With SOGGA11, we obtain for W2CrMn [No. 225] an enthalpy of formation of 0.07 eV atom⁻¹.
With DFT-LDA, we obtain for Mo2Si [No. 162] (remark: doubtful: it includes the strain energy of another functional's geometry) an enthalpy of formation of 0.30 eV atom⁻¹.